First-principles data

Q: What does PET-OMAD-S (machine-learned potential) give for NbV in Pm-3m, No. 221?
A: The ΔE_mix vs. Im-3m V and Im-3m Nb is 44.02 meV/atom.